Simulation summary

AsLa2O8P (I-4), +2% uniaxial strain along [100] | DFT-HSE06 | volume 12.9 Å³ per atom